Calculated properties

[DFT (LDA)] In2PSb [R3m], at 1.5 GPa: volume per atom = 28.3 Å³/atom
[LDA+SOC] Sn3Ge3Pb4 [R3m]: density of states N(E) averaged over approximately EF ± 0.2 eV = 0.176 states/eV per atom
[DFT (PBEsol)] Ge4SSe2Te [P4mm]: calculated VBM–CBM gap = 0.00 eV
[PBEsol+D3(BJ)] Hg8SeTe7 [P-42m] (remark: doubtful: it includes the strain energy of another functional's geometry): E_f = -0.06 eV atom⁻¹
[DFT (PBEsol)] LaRh2Si2N [I4/mmm]: lowest Γ-point phonon frequency excluding acoustic modes (imaginary reported as negative) = 107.1 cm^-1
[MEAM (force field)] D022 VPd3 [I4/mmm]: lowest Γ-point phonon frequency excluding acoustic modes (imaginary reported as negative) = 161.2 cm^-1
[DFT (r2SCAN)] luzonite-type In3GaAs4 [P-43m]: ρ = 5.492 g/cm^3, average nearest-neighbor distance = 2.544 Å, a = 5.998 Å, average of the 4 shortest interatomic distances from the As site = 2.599 Å
[DFT (r2SCAN)] Zr2ZnGa3 [R-3m]: volume per atom = 16.8 Å³/atom